First-principles data

crystal  system  theory  remark  ⁷¹Ga quadrupole coupling C_Q (eQV_zz/h) [MHz]  asymmetry parameter η of the electric field gradient tensor
a-InGaZnO₄ (low density, 5.53 g/cc)  Ga atom (neighbours O at 1.83, 1.91 and 1.95 Å; H at 1.54 Å; nearest metal Ga at 2.68 Å; 1.54 Å from the defect) at interstitial H (charge -1; as H on metal; nearest metals Ga at 1.5 Å, Ga at 2.5 Å, Ga at 2.6 Å, Zn at 3.2 Å and Ga at 3.4 Å)  HSE06 on r2SCAN geometries  such values missed their lab check; a learned potential made the glass; usually not the lowest form at this charge; includes a lasting rearrangement of the glass  34.8  0.67